Computed values

| Compound | Space group | Theory | Formation energy per atom [eV atom⁻¹] |
|---|---|---|---|
| pyroxene-type BiGaO3 | - | DFT-r2SCAN | -1.69 |
| orthorhombic BaGaF5 (barium gallium fluoride) | P212121, #19 | DFT-r2SCAN | -3.53 |
| ScCF | C2/m | r²SCAN+rVV10 | -2.08 |
| Mo3Ge4Si2 | P4/nmm | DFT-r2SCAN | -0.23 |